[ωB97M-V/SMD//B3LYP-D4 with no outer waters] [Al(H2O)6]³⁺ complex in water, six-coordinate octahedral, total spin 0: HOMO energy level (E_HOMO) = -13.354 eV, E_LUMO (possibly a diffuse state) = 0.156 eV, solvation energy ΔE_solv in implicit solvent = -1971.8 kJ mol⁻¹, dipole moment about the center of mass = 2.11 D
[DD-PBE0] O interstitial in 3:2:1 (In:Ga:Zn) amorphous In-Ga-Zn oxide, site hosting a peroxide (O₂²⁻) unit at defect charge 0, one O lying 2.10 and 2.12 Å from two In, the other 2.18 Å from Zn and 2.21 Å from In, electron chemical potential at the CBM, ½O2 reference state (remark: a learned potential made the glass; not checked against measurements, and a related check on crystals missed; a single hole may be bound too weakly; one site in one model; a lower form of another sort isn't counted): formation energy of the defect in the -1 charge state = 0.06 eV
[r²SCAN] monoclinic (P21/c) Hf0.5Zr0.5O2 with La on 6.25% and Ce on 3.12% of cation sites and compensating vacancies on 1.56% of O sites, fully relaxed, single Zr15Hf14La2CeO63 SQS: average clamped static dielectric constant = 20.7, lowest eigenvalue of the clamped static dielectric tensor = 17.4, intermediate principal static dielectric constant (strain-clamped) = 21.6, maximum principal value of the clamped static dielectric tensor (constant strain) = 22.9
[r2SCAN+rVV10 with HSE06 band edges] ZB indium phosphide, Na substitutional on In, dopant-favourable growth limit, (Δμ_Na, Δμ_In) = (-0.8, -0.5) eV with respect to the elements (remark: not checked against measurements): formation energy in the -2 charge state with the Fermi level at the valence band maximum = 3.91 eV